Ti-for-Ni substitution at the (011) twin interface in MnP-type NiSi (on the Ni site under the strongest compression, 1 solute/0.66 nm²) was studied in r2SCAN (remark: not checked against measurements), where its segregation energy relative to a substitutional site in bulk NiSi (negative = favorable segregation) equals 0.27 eV.